Simulation summary

Se-site-doped 2H-MoSe2 (P63/mmc) with an atomic ratio Cl/(Se + Cl) of 2.08% (6.7×10²⁰ cm⁻³), bulk van der Waals crystal, ordered neutral dopants, lattice fixed at undoped-host r2SCAN+rVV10 values, 3m site, without spin-orbit coupling
functional: HSE06 on r²SCAN+rVV10 geometries
remark: this method missed its lab check; another form is close in energy, and other methods may prefer it
optical effective mass along the c axis (undoped host, rigid bands, same electron concentration): 0.558 m₀
in-plane (⊥ c) electron optical mass for the rigid-band host at equal carrier concentration: 0.662 m₀